Calculated properties

Task: estimate the r²SCAN result for WPt6Cu (P4/mmm).
Answer: W 5d projected DOS at the Fermi level (states/eV per W atom) 0.57, Pt 5d projected DOS at the Fermi level (states/eV per Pt atom) 0.57 and Cu 3d projected DOS at the Fermi level (states/eV per Cu atom) 0.23

Task: estimate the r²SCAN result for Y2Rh3IrP4 (P-4m2).
Answer: Y 4d projected DOS at the Fermi level (states/eV per Y atom) 0.40, Rh 4d projected DOS at the Fermi level (states/eV per Rh atom) 0.37, Ir 5d projected DOS at the Fermi level (states/eV per Ir atom) 0.62 and P 3p projected DOS at the Fermi level (states/eV per P atom) 0.22

Q: What does r2SCAN+U give for Mo2O5 (I-4)?
A: The Mo 4d projected DOS at the Fermi level (states/eV per Mo atom) is 0.028 and the O 2p projected DOS at the Fermi level (states/eV per O atom) is 0.008.

Task: estimate the r²SCAN result for Mg7Pd2Ga2 (C2/m).
Answer: Pd 4d projected DOS at the Fermi level (states/eV per Pd atom) 0.11, Ga 4s projected DOS at the Fermi level (states/eV per Ga atom) 0.090 and Ga 4p projected DOS at the Fermi level (states/eV per Ga atom) 0.49